Calculated properties

formula & space group & system & method & remark & result \\
\hline
TlMoOCl4 & C2, monoclinic & isolated sheet, 1 ML & r²SCAN+rVV10 & - & mean distance to the nearest neighbour 2.295 Å; height between the outermost atoms 3.301 Å; lattice constant a 4.006 Å; lattice constant b 7.278 Å \\
(110) intermetallic Ta2WMn surface & P4/mmm, tetragonal & 4.4 Å thick & GGA-PBEsol & - & mean distance to the nearest neighbour 2.510 Å; distance between the film's outermost nuclei 2.127 Å; shortest distance between two atoms 2.468 Å \\
(100) intermetallic BaMgCu surface & P4/nmm, tetragonal & 8.7 Å thick & r²SCAN & - & mean distance to the nearest neighbour 2.868 Å; distance between the film's outermost nuclei 6.598 Å; shortest distance between two atoms 2.611 Å \\
In2Ga2AlSb5 & I-4m2 & (100) surface, 6.7 Å film & HSE06 & - & mean distance to the nearest neighbour 2.706 Å; distance between the film's outermost nuclei 5.105 Å; shortest distance between two atoms 2.656 Å \\
(110) Ca2Ge3O8 surface & C2/m, monoclinic & 15.4 Å thick & HSE06 & - & mean distance to the nearest neighbour 1.887 Å; distance between the film's outermost nuclei 15.12 Å; shortest distance between two atoms 1.693 Å \\
Ba2Pd6GaAl & R-3 & (11-20) surface, 13.3 Å film & GGA-PBEsol & - & mean distance to the nearest neighbour 2.582 Å; distance between the film's outermost nuclei 12.82 Å; shortest distance between two atoms 2.422 Å \\
YScAs (yttrium scandium arsenide) & P4/nmm, tetragonal & (101) surface, 10.8 Å thick & r²SCAN & - & mean distance to the nearest neighbour 2.858 Å; distance between the film's outermost nuclei 9.455 Å; shortest distance between two atoms 2.773 Å \\
HfSe3 & P21/m & sheet, 1 layer & HSE06+D3 & - & mean distance to the nearest neighbour 2.520 Å; height between the outermost atoms 6.140 Å; lattice constant a 3.711 Å; lattice constant b 5.380 Å \\
Pd2PtGe2 (palladium platinum germanide) & Cmc21, orthorhombic & (010) surface, 6.8 Å thick & r²SCAN & - & mean distance to the nearest neighbour 2.460 Å; distance between the film's outermost nuclei 5.625 Å; shortest distance between two atoms 2.426 Å \\
intermetallic CaLa2Pd & - & thin (100)-oriented layer, thickness ≈ 11 Å, indices referred to the ordered cell, Sr substituted for the outermost Ca & GGA-PBEsol & - & mean distance to the nearest neighbour 2.940 Å; height between the outermost atoms 11.02 Å; distance from a replaced site to the nearest atom of the rest of the film 3.586 Å \\
(110) intermetallic V3Ni2 surface & I4/mmm, tetragonal & 5.3 Å thick & r²SCAN & - & mean distance to the nearest neighbour 2.449 Å; distance between the film's outermost nuclei 3.446 Å; shortest distance between two atoms 2.442 Å \\
MnO2 (manganese oxide) & I4/m, tetragonal & (110) surface, 20.6 Å thick & HSE06 & not the ground state & mean distance to the nearest neighbour 1.860 Å; distance between the film's outermost nuclei 19.78 Å; shortest distance between two atoms 1.800 Å \\